First-principles data

crystal & space group & theory & mean atomic volume [A^3/atom] \\
\hline
Ba2CaSe3 & P-3m1 & DFT (LDA) & 31 \\
SnAuAg4 & #5 & rev-vdW-DF2 & 18 \\